DFT results

compound & space group & functional & result \\
\hline
LiMnAsO4 & Pnma & r2SCAN+U & ⟨V_Bader⟩(Li) 3.2 Å^3; ⟨V_Bader⟩(Mn) 10.4 Å^3; ⟨V_Bader⟩(As) 7.7 Å^3; ⟨V_Bader⟩(O) 15.0 Å^3 \\
Sc4Ta2Ga3C3 & No. 15 & r2SCAN & ⟨V_Bader⟩(Sc) 10.7 Å^3; ⟨V_Bader⟩(Ta) 14.5 Å^3; ⟨V_Bader⟩(Ga) 24.7 Å^3; ⟨V_Bader⟩(C) 14.8 Å^3 \\
Sn2TeI2 & No. 166 & r2SCAN+rVV10 & ⟨V_Bader⟩(Sn) 25.5 Å^3; ⟨V_Bader⟩(Te) 38.6 Å^3; ⟨V_Bader⟩(I) 47.7 Å^3 \\
BaIn6Ge2 & No. 123 & r2SCAN & ⟨V_Bader⟩(Ba) 27.9 Å^3; ⟨V_Bader⟩(In) 26.5 Å^3; ⟨V_Bader⟩(Ge) 27.4 Å^3 \\
SrAuGe & No. 194 & r2SCAN & ⟨V_Bader⟩(Sr) 19.6 Å^3; ⟨V_Bader⟩(Au) 30.6 Å^3; ⟨V_Bader⟩(Ge) 26.2 Å^3 \\
K3Sc3US8 & No. 166 & r2SCAN+rVV10 & ⟨V_Bader⟩(K) 21.0 Å^3; ⟨V_Bader⟩(Sc) 10.3 Å^3; ⟨V_Bader⟩(U) 19.1 Å^3; ⟨V_Bader⟩(S) 31.8 Å^3 \\
K2CoBr5 & No. 107 & r2SCAN+U+rVV10 & ⟨V_Bader⟩(K) 22.5 Å^3; ⟨V_Bader⟩(Co) 12.2 Å^3; ⟨V_Bader⟩(Br) 37.0 Å^3 \\
Hf4ZrC4 & I4/m & r2SCAN & ⟨V_Bader⟩(Hf) 13.1 Å^3; ⟨V_Bader⟩(Zr) 15.9 Å^3; ⟨V_Bader⟩(C) 14.5 Å^3 \\
Ti3CoAu & No. 63 & r2SCAN & ⟨V_Bader⟩(Ti) 11.5 Å^3; ⟨V_Bader⟩(Co) 17.8 Å^3; ⟨V_Bader⟩(Au) 25.4 Å^3 \\
SrMg11 & No. 141 & r2SCAN & ⟨V_Bader⟩(Sr) 24.5 Å^3; ⟨V_Bader⟩(Mg) 24.2 Å^3 \\
Pt2AsO6 & No. 136 & r2SCAN & ⟨V_Bader⟩(Pt) 12.7 Å^3; ⟨V_Bader⟩(As) 7.3 Å^3; ⟨V_Bader⟩(O) 10.6 Å^3 \\
Ba3CaP2N6 & No. 164 & r2SCAN & ⟨V_Bader⟩(Ba) 26.4 Å^3; ⟨V_Bader⟩(Ca) 11.9 Å^3; ⟨V_Bader⟩(P) 7.1 Å^3; ⟨V_Bader⟩(N) 19.5 Å^3 \\